Computed values

CaLaAgSeS₂ (No. 62), (0 1 3) facet by r2SCAN meta-GGA => surface energy 0.6 J/m2
Cs₃KBa₃Zn₄Sn₄Te₁₇ (No. 160) by HSE06 hybrid DFT => calculated least direct gap 1.25 eV